Simulation summary

Q: What does r²SCAN give for Cl hopping between interstitial positions in Ti2AlC (P63/mmc) (at the highest saddle for 3D diffusion, Cl coordinated by 3 Ti and 3 Al, host C displaced off lattice sites)?
A: The nearest Cl–Ti separation is 2.18 Å, the nearest Cl–Al separation is 2.65 Å, the Cl–vacancy distance (vacancy on the nearest ideal C site) is 1.82 Å and the Cl hop length is 2.32 Å.

Q: What does r²SCAN give for the C54 TiSi2 (101) twin boundary with Cl substituting for Si (2.49 solute atoms per nm², with a the shortest axis and c the longest) (remark: the solute's site lies off the boundary plane)?
A: The shortest Cl-Ti contact is 2.48 Å, the shortest Cl-Si contact is 2.57 Å, the chlorine solute charge by Bader partitioning is -0.85 e and the Δδn (normal expansion, relative to clean GB) is 0.15 Å.